DFT results

1. monoclinic As$_2$P$_6$Sr$_5$ (C2/m): r2SCAN+rVV10 energy separation ΔE to the next valence band 0.19 eV
2. tetragonal Ge$_2$Ni$_2$Sr (I4/mmm): r²SCAN absorptive part ε$_2$ of the interband dielectric function averaged from 800 to 2500 nm 15
3. tetragonal CFeNiY$_2$ (P4/mmm): r²SCAN Y 4d PDOS per atom integrated over occupied states 2.1, centroid of the occupied Y 4d PDOS (E$_F$ = 0) -2.00 eV, Fe 3d PDOS per atom integrated over occupied states 6.7, centroid of the occupied Fe 3d PDOS (E$_F$ = 0) -2.17 eV, Ni 3d PDOS per atom integrated over occupied states 8.9, centroid of the occupied Ni 3d PDOS (E$_F$ = 0) -1.55 eV
4. tetragonal AuHfPd (I4mm): r²SCAN average Bader volume of Hf 12.8 Å^3, average Bader volume of Pd 18.6 Å^3, average Bader volume of Au 21.2 Å^3
5. TlF3 (Im-3): r2SCAN shifted to the HSE06 gap photon energy at which the direct absorption coefficient reaches 10 μm⁻¹ 4.89 eV, direct absorption coefficient at 589 nm 0.00 per μm, theoretical maximum power conversion efficiency of a 0.5 μm thick solar cell from direct absorption 0.0 %
6. CeAgBr4 (P2/m): r2SCAN+rVV10 local magnetic moment on Ce 0.99 μ_B
7. WMo3 (P2/m): r²SCAN incompressibility 285 GPa
8. hexagonal Tc$_2$Y (P6$_3$/mmc): r²SCAN plasma frequency 3.87 eV, root-mean-square Fermi velocity 2.91 ×10⁵ m/s, figure of merit ρ$_{0λ}$ 11.6 ×10⁻¹⁶ Ω m², plasma frequency along the direction where it is lowest 3.52 eV, maximum plasma frequency 4.04 eV, figure of merit ρλ along the optimal transport axis 11.0 ×10⁻¹⁶ Ω m²
9. Lu2ZnS4 (Pnma): r²SCAN occupied S 3p band center relative to the valence band maximum -2.08 eV
10. tetragonal AlNb$_2$Ru$_3$ (P4/mmm): r²SCAN incompressibility 241 GPa
11. cubic F$_8$K$_3$Th (Pm-3m): r²SCAN formation enthalpy -3.4 eV/atom
12. monoclinic Cu$_2$Sn$_2$Sr (C2/m): r²SCAN second-order elastic constant C$_{11}$ 97.9 GPa, second-order elastic constant C$_{12}$ 34.2 GPa, second-order elastic constant C$_{13}$ 32.4 GPa, second-order elastic constant C$_{22}$ 111 GPa, second-order elastic constant C$_{23}$ 45.8 GPa, second-order elastic constant C$_{33}$ 128 GPa